First-principles data

Crystal  Symmetry  Method  Sommerfeld coefficient γ [mJ/(mol K²)]
RhTi4C3  R-3m, no. 166  PBEsol with the coupling to phonons  5.16